[PBEsol] Cd5S2SeTe2 (Cm, no. 8), arsenic replacing tellurium (site 2 of 2), substitution level 1/6 (remark: doubtful): total magnetic moment per cell = 0.412 Bohr magnetons, largest atomic spin magnetic moment = 0.056 Bohr magnetons
[LDA] tetragonal hafnium oxide: computed E_gap = 4.5 eV [lab value: HfO2 (phase not stated): band gap = 6.07 eV]
[revPBE] BaScO2I (Cmcm), (100) surface, 6.0 Å film: VBM depth below vacuum = 5.6 eV
[revPBE] wurtzite aluminum phosphide (P63mc, no. 186): C44 = 37.74 GPa
[PBE] hexagonal molybdenum phosphide: DOS within ~0.2 eV of EF = 0.386 states/eV per atom, mean Fermi speed = 6.254 10⁵ m/s
[r2SCAN] silver (R-3m, no. 166): DOS within ~0.2 eV of EF = 0.267 states/eV per atom, mean Fermi speed = 14.04 10⁵ m/s
[r2SCAN] NaLiCl2(110) surface (P4/mmm, no. 123), film 13.4 angstroms in thickness: VBM depth below vacuum = 7.0 eV
[PBEsol] corundum vanadium sesquioxide(0001) surface, film 9.5 angstroms in thickness: DOS within ~0.2 eV of EF = 0.608 states/eV per atom, degree of spin polarisation around EF = 29.61 %
[HSE06@PBE] Ga2SeS (P3m1, no. 156), sheet, 2 ML: computed E_gap = 2.6 eV
[LDA] Cd3SeS2 (Imm2): reciprocal of the direction-averaged inverse hole effective mass = 0.198 m0, largest normal-mode wavenumber at the simulation cell's Brillouin-zone center = 294.4 cm^-1, ΔH_mix relative to CdSe (F-43m) and CdS (F-43m) = 2.528 meV/atom
[PBE] cesium chloride, (110) film, thickness ~14 Å, Br replacing the outermost Cl atoms: computed E_gap = 4.0 eV
[HSE06@PBE] silicon nitride, (0001) film, thickness ~7 Å, As replacing the outermost N atoms: computed E_gap = 1.9 eV